Computed values

1. LaNiCuSi2 (space group I-4m2), (100) surface, 4.1 Å film: DFT (r2SCAN) mean distance to the nearest neighbour 2.393 Å, distance between the film's outermost nuclei 2.506 Å, shortest distance between two atoms 2.245 Å
2. ErNi2Ge2 (100) surface (space group I4/mmm), 4.0 Å thick layer: DFT (PBEsol) mean distance to the nearest neighbour 2.383 Å, distance between the film's outermost nuclei 2.631 Å, shortest distance between two atoms 2.305 Å